Ti$_{2}$CS$_{2}$ in I4/mmm (shear strain of +2.25% between the [110] and [001] directions) was studied in LDA, where its electronic density of states near the Fermi level (within about 0.2 eV) equals 0.330 states/eV per atom.
Within PBE, HfZrSi2O8 in I-4m2 (+3% uniaxial strain along [001], other dimensions held) is found to have an average nearest-neighbour interatomic distance of 1.737 Å, a smallest first-neighbour distance of hafnium of 2.146 Å and a largest Hf–ligand distance in the first coordination shell of 2.330 Å.
BiVAs$_{2}$Br$_{2}$ in Pmm2 was studied in optB88-vdW, where its atomic volume equals 28.8 Å3/atom.
SiGe in P3m1 (uniaxial strain ε = +2.4% along [11$\bar{2}$0]) was studied in Tersoff (force field), where its atomic volume equals 21.6 Å3/atom.
Experiment gives WO3 (P21/c) a smallest direct gap of 3.5 eV (direct optical gap, photoelectrochemical). Within HSE06@PBE, WO$_{3}$ in Pbca is found to have a computed minimum vertical band gap of 3.029 eV.
BaLu2Hf in P-6m2 was studied in rSCAN, where its electronic density of states near the Fermi level (within about 0.2 eV) equals 0.928 states/eV per atom and its average band velocity magnitude at E$_{F}$ equals 3.266 10⁵ m/s.
Within BLYP, KBiO2 in R-3m (at 5 GPa) is found to have an electron effective mass m* of 0.36 m_e.
SrCaHf$_{2}$O$_{6}$ in P4/mmm was studied in r2SCAN (remark: doubtful: it includes the strain energy of another functional's geometry), where its E$_{f}$ equals -3.65 eV per atom.
Cu$_{2}$GaScO$_{4}$ in P$\bar{3}$m1 was studied in PBEsol, where its bulk elastic modulus equals 154 GPa.
Within PBEsol, Tl$_{2}$MgZnH$_{6}$ in Fm$\bar{3}$m (+2.4% (110) biaxial strain) (remark: doubtful) is found to have a hole effective mass (harmonic mean over directions) of 0.489 m_e.
Within LDA, Li$_{6}$MgCl$_{8}$ in Fm$\bar{3}$m (-0.75% (110) biaxial strain) is found to have a computed electronic band gap of 6.03 eV.
Within LDA, RuSi in P63/mmc (started as wurtzite) is found to have a total-energy difference E − E_P213 of 701.8 meV atom⁻¹.
Within SevenNet-0 (machine-learned potential), ZnSiSb2 in P4/mmm (remark: doubtful: it relaxed to a cell whose proportions differ from the given one's by over 8%) is found to have an atomic volume of 21.7 Å3/atom.
Within PBE+U, Ba$_{2}$EuGa$_{2}$Al$_{3}$ in P6$_{3}$/mmc is found to have an atomic volume of 27.6 Å3/atom.
Within PBE+U, Bi$_{3}$VTaO$_{9}$ in P2$_{1}$ is found to have a unit cell dimension a of 5.504 Å, a b lattice parameter of 5.551 Å, a unit cell dimension c of 12.84 Å and a cell angle beta (conventional cell) of 102.0 deg.
As measured, unstrained ZrO2 (tetragonal, P42/nmc) has a band gap of 5.8 eV. Within HSE06@PBE, t-ZrO$_{2}$ (+3.6% (001) biaxial strain) is found to have a computed electronic band gap of 5.34 eV.
Within PET-OMat-S (machine-learned potential), PdCrO2 in C2/m (+3% biaxial strain in the (001) plane, other dimensions held) (remark: doubtful) is found to have an E(ε) − E(0) of 19.59 meV atom⁻¹ and an avg. in-plane stress (+ = tension) of 8.439 GPa.
SrBaH4 in P4/mmm was studied in HSE06, where its computed minimum vertical band gap equals 1.937 eV.
HfTa$_{2}$ZrSi$_{4}$ in Pmm2 was studied in PBE, where its electronic density of states near the Fermi level (within about 0.2 eV) equals 0.449 states/eV per atom.
La$_{2}$MnHfO$_{6}$ in P4/mmm (pressurized to 6 GPa) was studied in LAK, where its electronic density of states near the Fermi level (within about 0.2 eV) equals 0.293 states/eV per atom, its DOS spin polarization near E$_{F}$ equals -4.45 % and its maximum spin magnetic moment on a single atom equals 3.910 μB.
Within PBE, MgMnOTe in Pm is found to have a magnetic moment per atom of 0.05 μ_B/atom.
When HgS (phase not stated) is measured, the bulk modulus is 68.6 GPa. Within r2SCAN, rock-salt HgS in Fm-3m is found to have a bulk elastic modulus of 77 GPa.
W$_{2}$Mo$_{5}$ in C2/m was studied in r2SCAN, where its electronic density of states near the Fermi level (within about 0.2 eV) equals 0.527 states/eV per atom.
Within PBE, MoO2 in I4/m is found to have a magnetic moment per atom of 0.67 μ_B/atom.
SnSi3C2Ge2 in Pmm2 was studied in MACE-MPA-0 (machine-learned potential) (remark: doubtful: it relaxed to a cell whose proportions differ from the given one's by over 8%), where its lowest zone-centre optic mode frequency (negative when imaginary) equals 40.59 cm⁻¹.
Within MACE-MPA-0 (machine-learned potential), CoAl$_{5}$ in R$\bar{3}$c is found to have an atomic volume of 14.4 Å3/atom.
Within LDA, BiAsSe$_{2}$Te in R3m is found to have an atomic volume of 25.7 Å3/atom.
Li$_{2}$NCl in P$\bar{6}$m2 was studied in PBE, where its unit cell dimension a equals 3.404 Å, its unit cell dimension c equals 10.53 Å, its mass density equals 1.990 g/cc and its average nearest-neighbour interatomic distance equals 2.132 Å.
Within WC, NbP in P$\bar{6}$m2 (with the lattice vectors of WP) is found to have an electronic density of states near the Fermi level (within about 0.2 eV) of 0.284 states/eV per atom and an average band velocity magnitude at E$_{F}$ of 3.599 10⁵ m/s.
Within PBE+D3(BJ), Cd$_{3}$SSe$_{2}$ in Cc is found to have an atomic volume of 27.6 Å3/atom.
MgCdSSe in P3m1 (+1.2% (10$\bar{1}$0) biaxial strain) was studied in PBE (remark: doubtful), where its total (electronic + ionic) dielectric constant equals 8.8.
NiSi$_{3}$P$_{4}$ in I$\bar{4}$2m (+4.5% axial strain along [110] at fixed cross-section) was studied in LDA, where its average nearest-neighbour interatomic distance equals 2.203 Å, its smallest first-neighbour distance of nickel equals 2.152 Å and its largest Ni–ligand distance in the first coordination shell equals 2.163 Å.